{"formula": "zinc blende CuCl", "sg": "F-43m", "case": "temperature: 600, doping: 21", "xc": "scattering in proportion to the density of states in r2SCAN with spin-orbit coupling", "thermoelectric power for 10²¹ holes/cm³ at 600 K assuming a relaxation time inversely proportional to the density of states [uV/K]": 121}
{"formula": "RbK2As", "sg": "Fm-3m", "case": "temperature: 600, doping: 21", "xc": "scattering in proportion to the density of states in r2SCAN with spin-orbit coupling", "thermoelectric power for 10²¹ holes/cm³ at 600 K assuming a relaxation time inversely proportional to the density of states [uV/K]": 169}
{"formula": "RbCuH2", "sg": "Immm", "case": "temperature: 600, bands: hse06, doping: 21", "xc": "Boltzmann transport with scattering in proportion to the density of states (r2SCAN's bands fitted to HSE06's, with spin-orbit coupling)", "thermoelectric power for 10²¹ holes/cm³ at 600 K assuming a relaxation time inversely proportional to the density of states [uV/K]": 62}